Computed values

compound & symmetry & method & calculated energy gap [eV] \\
\hline
monoclinic (H$_3$O)Cr(H$_5$O$_2$)F$_5$·2H$_2$O & Pc & r2SCAN+U+rVV10 & 3.7 \\